Calculated properties

a-Se-Ge (32 at.% Ge, balance Se)
functional: r2SCAN with HSE06's shift
remark: a learned potential made the glass
real part of the refractive index at 1550 nm: 2.484

a-Sb-Se-Te (33 at.% Se and 27 at.% Te, balance Sb)
functional: r2SCAN with HSE06's shift
remark: a learned potential made the glass
real part of the refractive index at 1550 nm: 3.976

amorphous Sb53Te26Se21
functional: r2SCAN with HSE06's shift
remark: a learned potential made the glass
real part of the refractive index at 1550 nm: 4.973

amorphous Ge42As7Te29Se22
functional: r2SCAN with HSE06's shift
remark: a learned potential made the glass
real part of the refractive index at 1550 nm: 4.020

amorphous Sb57Te43
functional: r2SCAN with HSE06's shift
remark: a learned potential made the glass
real part of the refractive index at 1550 nm: 5.646

a-Te-Se-Ge (27 at.% Se and 20 at.% Ge, balance Te)
functional: r2SCAN with HSE06's shift
remark: a learned potential made the glass
real part of the refractive index at 1550 nm: 3.441